DFT results

According to HSE06+BSE, ordered Mg0.5Cd0.5Se (Amm2) (-0.5% (100) biaxial strain) has a median energy of the optical transitions of 5.174 eV.